DFT results

| crystal | symmetry | functional | remark | calculated offset of the absorption onset above the band gap [eV] | optical absorption edge at 10 μm⁻¹ (direct transitions only) [eV] | absorption coefficient at 589 nm from direct transitions [per μm] | ideal solar cell efficiency for a 0.5 μm thick absorber with direct absorption only [%] |
|---|---|---|---|---|---|---|---|
| RbAuBr6 | P-1 | r²SCAN+rVV10 shifted to the HSE06 gap | - | 0.31 | 2.74 | 0.00 | 13.1 |
| TlSmTe2 | R-3m | r²SCAN+rVV10 shifted to the HSE06 gap | 4f levels left out | 1.36 | 2.82 | 0.069 | 5.3 |